{"formula": "Ba2SrInN", "sg": "P4/mmm", "xc": "DFT (LDA)", "electronic DOS in a window of about ±0.2 eV centered on the Fermi energy [states/eV per atom]": 1.223}
{"formula": "GaHfSi", "sg": "Imma, orthorhombic", "xc": "DFT-PBEsol", "electronic DOS in a window of about ±0.2 eV centered on the Fermi energy [states/eV per atom]": 0.578, "Voigt–Reuss–Hill shear modulus [GPa]": 33.06, "aggregate Young's modulus Y (VRH) [GPa]": 91.19, "unscreened plasma energy averaged over polarisation directions [eV]": 5.599, "product of resistivity and electron mean free path, averaged over directions [10⁻¹⁶ Ω m²]": 9.315, "ν_VRH": 0.379}
{"formula": "InCu₂Pd", "sg": "P4/mmm, tetragonal", "xc": "SCAN", "electronic DOS in a window of about ±0.2 eV centered on the Fermi energy [states/eV per atom]": 0.369, "⟨vF⟩ [10⁵ m/s]": 7.584}
{"formula": "ZrY₂Mg₃", "sg": "P4/mmm, tetragonal", "xc": "DFT (r2SCAN)", "electronic DOS in a window of about ±0.2 eV centered on the Fermi energy [states/eV per atom]": 0.939, "unscreened plasma energy averaged over polarisation directions [eV]": 2.059, "intraband plasma energy for polarisation parallel to the basal plane [eV]": 2.160, "Drude plasma energy ħω_p along the c axis [eV]": 1.839, "product of resistivity and electron mean free path, averaged over directions [10⁻¹⁶ Ω m²]": 31.05, "basal-plane ρλ [10⁻¹⁶ Ω m²]": 27.38}
{"formula": "Al2WMo", "sg": "Fm-3m", "xc": "DFT (r2SCAN)", "electronic DOS in a window of about ±0.2 eV centered on the Fermi energy [states/eV per atom]": 1.185, "⟨vF⟩ [10⁵ m/s]": 4.567}
{"formula": "Cr₃N₂", "sg": "R3̄m, rhombohedral", "xc": "MS0", "electronic DOS in a window of about ±0.2 eV centered on the Fermi energy [states/eV per atom]": 0.682}
{"formula": "ZnAu₂Pd₂", "sg": "I4/mmm, tetragonal", "xc": "hybrid DFT (HSE06)", "electronic DOS in a window of about ±0.2 eV centered on the Fermi energy [states/eV per atom]": 0.211, "Voigt–Reuss–Hill shear modulus [GPa]": 39.00, "aggregate Young's modulus Y (VRH) [GPa]": 107.7, "elastic modulus C11 [GPa]": 186.1, "elastic modulus C12 [GPa]": 118.3, "elastic modulus C13 [GPa]": 141.9}
{"formula": "In₆Zr", "sg": "Fm3̄m, cubic", "xc": "DFT-PBEsol", "electronic DOS in a window of about ±0.2 eV centered on the Fermi energy [states/eV per atom]": 0.514}